First-principles data

formula; space group; method; N(EF) with SOC [per eV per atom]
Sr2Cu4Ge3Sb; P-4m2, No. 115; r2SCAN; 0.39